First-principles data

Formula & Symmetry & System & Theory & Remark & Result \\
\hline
monoclinic zirconium dioxide & P2$_1$/c & Zr-site As, with the pure elements as reservoirs & HSE & a hybrid suits this metal reservoir poorly; not checked against measurements & formation energy (E$_F$ = E$_g$/2) 8.19 eV; defect charge state q (E$_F$ at midgap) -1 e; formation energy (charge +1, Fermi level at VBM) 6.08 eV; formation energy (charge -1, Fermi level at VBM) 10.82 eV \\
ordered Ge$_{0.25}$Si$_{0.75}$ & P$\bar{4}$m2 & Si-site W, an ordered alloy, on the 1c site with 4 Si neighbours at a mean 2.36 Å, with the pure elements as reservoirs & rev-vdW-DF2 with HSE06 band edges & not checked against measurements & formation energy (E$_F$ = E$_g$/2) 3.65 eV; defect charge state q (E$_F$ at midgap) 0.00 e \\
monoclinic arsenic selenide & - & interstitial Cu, with the pure elements as reservoirs & rev-vdW-DF2 with HSE06 band edges & a lower state may be missing; not checked against measurements & formation energy (E$_F$ = E$_g$/2) 0.22 eV; defect charge state q (E$_F$ at midgap) 1 e \\
α-aluminum oxide & - & Al-site Sb, in the growth that favours it most, with chemical potentials relative to the elements of 0 eV for Sb and -4.66 eV for Al & r2SCAN with HSE06 band edges & not checked against measurements & formation energy (E$_F$ = E$_g$/2) 3.82 eV \\